PBEsol on r2SCAN geometries gives Pt diffusing by the vacancy mechanism in rhodium aluminide (RhAl) (Pm-3m, #221) (on the Al sublattice, in a pair with one Al vacancy) (remark: not checked against measurements) a solute–vacancy binding energy (positive = attractive) of -0.12 eV.

ωB97X-D3(BJ) gives the pre-reaction complex of the gas-phase ligand exchange MoO(CH3)Cl3 + Al(CH3)3 → MoO(CH3)2Cl2 + Al(CH3)2Cl (multiplicity: singlet) a d(Mo–Cl) for the bond broken by the reaction of 2.35 Å, a MBO of the Mo–Cl bond that breaks in the reaction of 0.86, a d(Al–C) for the bond broken by the reaction of 1.98 Å, a MBO of the Al–C bond that breaks in the reaction of 0.99, a distance between the Mo and C atoms that become bonded in the reaction of 3.43 Å and a Mayer bond order (MBO) of the Mo–C bond created during the reaction of 0.06.

r2SCAN gives Zn substituting for Hf near the a-HfO2/a-In3GaZn2O8 interface (0.9 Å from interface 2 in a-HfO2, coordinated by 8 O) (remark: one site in one model; the glass itself may hold the carrier; includes a wider rearrangement of the stack; involves a charge at which the stack's own anions bond to each other; the same calculation in HSE06 missed its lab check) an Et − Ev (0/-2), a-In3GaZn2O8 of 0.75 eV.

binary-encounter-Bethe (BEB) theory on G0W0 levels//ωB97X-D3(BJ) gives gaseous [LiCl]2 (name: lithium chloride dimer) (remark: this method missed its lab check) a peak total electron-impact ionisation cross-section of 10.7 Å².

r2SCAN with a full core hole predicts that an O atom (of a hydroxyl; neighbours Zn at 1.91 Å (which has 4 O), Zn at 1.99 Å (4 O), Ga at 2.35 Å (5 O); H at 0.993 Å; 0.99 Å from the defect) at interstitial H (charge +1; as a hydroxyl; nearest metals Zn at 2.2 Å, Zn at 2.5 Å, Ga at 2.7 Å, Zn at 2.7 Å and Ga at 2.8 Å) in amorphous Ga-Zn mixed oxide with a molar Ga-to-Zn ratio of 1:1 (remark: such values missed their lab check; a learned potential made the glass; includes a lasting rearrangement of the glass) has an O K-edge absorption onset shift relative to the same atom without the defect of 1.53 eV and an O K-edge XANES centroid shift (same atom, with defect minus without) of 0.63 eV.

rev-vdW-DF2 predicts that the band of the bend of OH bonded to two Zr (the 3rd highest in wavenumber of 4 such; one mode per cell) at the reacting site after the step O-H* + HfCl4 → O-HfCl3* + HCl on hydroxylated monoclinic ZrO2(001), with 7.5 bridging OH per nm² (1.1 nm² cell) (remark: such values missed their lab check in r2SCAN+rVV10; the product may have lower forms) has a harmonic vibrational frequency of 683 cm⁻¹.

r2SCAN ΔSCF on r2SCAN+rVV10 geometries predicts that a C atom (bonded to 2 H, and to Cl and Si of the surface) of intact adsorbed CH2 on silicon (100) surface in the 2×1 reconstruction with one chlorine atom bonded to each dimer atom (coverage 0.85 × 10¹⁴ cm⁻²) (remark: at best metastable, as a reacted form is lower; less sure, as electrons probably drifted into a level that the hole pulls down) has a C 1s core-level binding energy (CLBE, from the surface's pre-adsorption vacuum level, aligned to one measured peak) of 291.00 eV.

r2SCAN predicts that Ir_Ga in β-gallium(III) oxide (gallium site having 6 oxygen neighbours, mean distance 2.00 Å, excess of spin-up over spin-down worth 2 μB at charge +2 and 1 μB at charge +1) (remark: the host also self-traps holes; such barriers missed their lab check, and real ones can be far lower) has a classical hole-capture energy barrier from the crossing of the configuration-coordinate curves, initial charge +1 of 0.01 eV and a non-radiative hole-capture barrier by Marcus theory, starting from charge state +1 of 0.01 eV.

optB88-vdW//rev-vdW-DF2 gives adsorbed Al(CH3)Cl2 on Al-terminated NiAl(100) (remark: the same calculation in rev-vdW-DF2 missed its lab check on binding energies) a harmonic-oscillator adsorption free energy at 10 Pa, 200 °C of -1.32 eV, a harmonic-oscillator adsorption free energy at 10 Pa, 300 °C of -1.05 eV and a harmonic-oscillator adsorption free energy at 10 Pa, 400 °C of -0.79 eV.

PBEsol on r2SCAN geometries predicts that Fe in solid solution in molybdenum mononitride (MoN) (Pnma, #62) (Δμi ≤ 0 and vacancy E_f ≥ 0 as the only bounds on the rich limits, no limits from other compounds) (remark: the same calculation in r2SCAN missed its lab check; the perfect host can distort, which makes this less sure; this route is in doubt) has an equilibrium activation energy for diffusion by the Mo vacancy mechanism, relative to its most stable site (Mo-rich limit) of 3.51 eV and an activation energy for Mo-vacancy-mediated diffusion at equilibrium under N-rich conditions, referenced to the most stable site of 2.44 eV.

DD-RSH-CAM gives Ti_i in silicon carbodiimide nitride (Si2CN4) (Aea2, #41) (remark: a lower state may be missing; less sure for a partly filled d or f shell; the carriers may be the host's own; a charge may not be stable; this method missed its lab check) a (2−/4−) thermodynamic transition level above the valence band edge of 6.91 eV and a (2−/4−) thermodynamic transition level below the conduction band edge of 0.55 eV.

r2SCAN+rVV10//rev-vdW-DF2 gives the reaction Si3H8* → SiH3SiH2SiH2* + H* on Si-terminated C54-TiSi2(111) precovered with 3.9 (Cp) per nm² (supercell area of 1.82 nm²) (remark: the same calculation in rev-vdW-DF2 missed its lab check on clean surfaces' barriers; it may split as it lands; the layer has a lower arrangement that the search missed; the barrier may be too high, as the path starts above the reactants' lowest state; the barrier may be too low, as DFT didn't follow the whole path) an energy barrier for the surface reaction from the adsorbed initial state of 1.81 eV.